Simulation summary

ScAg3Zn2 (#194) by SevenNet-0 (machine-learned potential) (remark: without LO-TO splitting) → highest phonon wavenumber at q = 0 (without LO–TO splitting) 188 cm^-1
TbPd2Ge2 (100) (#139), 4.2 Å thick by DFT-PBEsol → electron work function 4.38 eV